- Au2Ag5PdIn2 [Pm]: PBE (remark: doubtful: it includes the strain energy of another functional's geometry) energy of mixing from AuAg3In and AuPd3In in the R3m structure -19.29 meV/atom